Simulation summary

GeSi3 in P-4m2, No. 115, Hf atom occupying a Ge lattice site (HfGe), ordered structure, atoms exchanged with the bulk elements | r2SCAN with HSE06 band edges (remark: not checked against measurements) | formation energy ΔE_f with the Fermi level at the center of the bandgap 2.37 eV | favoured charge state with the Fermi energy at the middle of the band gap 0.00 e
gaseous InS, name: indium monosulfide | ωB97M-V//ωB97X-D3(BJ) | S 3p weight in the hole orbital created by vertical ionization 87 % | In 5p weight in the hole orbital created by vertical ionization 11 % | root-mean-square orbital radius r_rms of the electron removed by vertical ionization 1.4 Å
clean TiN (100) facet, reaction HfCp(NMe2)3 → C11H22HfN3* + H* (by C-H scission, with the H going to the surface's N; HfCp(NMe2)3 = (cyclopentadienyl)tris(dimethylamido)hafnium), in-plane cell area 1.16 nm² | optB88-vdW//r2SCAN+rVV10 (remark: r2SCAN+rVV10 missed its lab check on barriers; crowded by its periodic images) | E_a from the adsorbed state 1.34 eV | TS energy relative to separated reactants -0.62 eV
BF3 on a distorted clean cubic TaN(100) surface, molecular adsorbate, areal density 0.65 nm⁻² | r2SCAN+rVV10 (remark: this method missed its lab check; the thin slab distorts; the surface is metastable, as it has a lower form) | adsorbate binding energy E_b (more negative = stronger binding) -2.27 eV
bromine-passivated (2×1) reconstruction of the silicon (001) surface, outside the reaction site, reaction SiH4(g) → SiH3* + H* (dissociative adsorption) at the two atoms of one dimer (bare Si and bare Si), in-plane supercell area 2.36 nm² | r2SCAN+rVV10 | Si-Si bond length of the newly formed bond in the product 2.35 Å | d(H-Si) of the new bond, product 1.49 Å
otherwise H-terminated 4H-SiC(000-1) with bilayer steps, reaction SiHCl3(g) → SiHCl2* + Cl* (dissociative adsorption) at two neighbouring atoms of a step's edge (bare Si and bare Si), in-plane supercell area 2.62 nm² | RPBE//r2SCAN+rVV10 (remark: r2SCAN+rVV10 missed its lab check on barriers; a lower path may exist; a spin crossing wasn't calculated; a structure isn't fully relaxed; its electronic state is in doubt) | transition state energy with respect to the isolated reactants 0.53 eV
OsSi in Pm-3m, off-center C on Si's site | DFT-PBEsol (remark: not checked against measurements) | relative formation energy of C (most stable site = 0) under extreme Os-rich conditions, at which a native defect forms at no energy cost 0.00 eV | relative formation energy of C (most stable site = 0) under extreme Si-rich conditions, at which a native defect forms at no energy cost 1.99 eV | formation energy above that of the most favorable C site, for chemical potentials at the middle of their allowed range 0.00 eV
the reactant complex of the gas-phase reaction Al(CH3)3 + Si(OH)(CH3)(OSiH3)2 → Al(OSi(CH3)(OSiH3)2)(CH3)2 + CH4, singlet; second reactant: a molecular model of a silanol beside a methyl; surface modeled: a low-k organosilicate | PBE0-D3(BJ)//ωB97X-D3(BJ) (remark: not checked against measurements) | H(298 K) − ΣH(free reactants, 298 K) -77.1 kJ mol⁻¹
NH2⁻ loss from Ni(NH2)2⁻ to form Ni(NH2) in the gas phase | ωB97M-V//ωB97X-D3(BJ) (remark: not checked against measurements; a structure keeps a stray imaginary mode) | dissociation energy D_0 3.85 eV
adsorbate-free CoSi2(111) cut to expose an intact Si-Co-Si sandwich layer, surface Si atom (bonded to 3 Co and 2 Si, and to N of the adsorbate; level with the adsorbate-free surface's top heavy atom; one of 2 alike) beside reacted Sn(NMe2)4 (split into C6H18N3Sn (on Co and Si) and C2H6N (on Si)), areal coverage of 0.91 per square nanometer | PBEsol ΔSCF on r2SCAN+rVV10 geometries (remark: its lab check passed, but had no case like this; other products may be lower) | Si 2p3/2 binding energy (referenced to the Fermi level, calibrated to one measured line) 99.59 eV | Si 2p3/2 binding energy shift relative to the substrate peak 0.02 eV
gaseous CoCl2(AsH3), name: (arsine)dichlorocobalt | ωB97M-V//ωB97X-D3(BJ) | Co 3d character of the excess-electron orbital in the relaxed anion 87 % | Cl 3p character of the excess-electron orbital in the relaxed anion 5 % | Co 4s character of the excess-electron orbital in the relaxed anion 5 % | RMS orbital radius of the additional electron in the relaxed negative ion 1.1 Å
Au_1 on monolayer WSe2 | transition-state theory on HSE06//r2SCAN+rVV10 (remark: the same calculation in r2SCAN+rVV10 missed its lab check on barriers; the prefactor is assumed, and may be tenfold off; only a scale, as the barrier is under 3 kT) | single-path hopping rate in the most favorable direction at 25 °C 4.7e+12 s⁻¹ | single-path hopping rate in the most favorable direction at 100 °C 6.3e+12 s⁻¹ | single-path hopping rate in the most favorable direction at 250 °C 9.3e+12 s⁻¹ | single-path hopping rate in the most favorable direction at 400 °C 1.2e+13 s⁻¹
isolated neutral Cl–Te atom pair, lowest electronic state found, interaction energy divided by the bare nuclear Coulomb repulsion | scalar-relativistic r2SCAN (remark: not checked against measurements) | screening function at r = 2 Å -0.000243 | screening function at r = 2.2 Å -0.000467
Q³ α-cristobalite SiO2(101) surface (4.9 SiOH nm⁻²), band of the O-H stretch of weakly hydrogen-bonded OH bonded to Si (the higher in wavenumber of 2 such; one mode per cell) at the reacting site after the step Hf-O-H* + ZrCl4 → Hf-O-ZrCl3* + HCl (earlier: HfCl4 binds at O-H and loses Cl as HCl, then H2O replaces the grafted group's Cl with OH, releasing HCl (three times)), 1.6 nm² per periodic cell | DFT-PBEsol (remark: not checked against measurements; the product may have lower forms) | absolute IR intensity A per cell (E-field perpendicular to the surface) 220 km/mol
gas-phase reaction BCl2(NiPr2) → BHCl2 + iPrN=CMe2 | PBE0-D3(BJ) (remark: not checked against measurements) | ΔH_298K for the reaction 199.4 kJ mol⁻¹ | entropy of reaction at 298 K and 1 bar 201 J/(mol K)
H2 on Cl-precovered Rh(111) (7.0 Cl/nm²), slab cell with a surface area of 1.01 nm² | r2SCAN+rVV10//rev-vdW-DF2 (remark: the slab's lower magnetic state isn't used; a rough estimate, and no saddle) | penetration energy of the molecule through the preadsorbed layer vs. gas phase 0.15 eV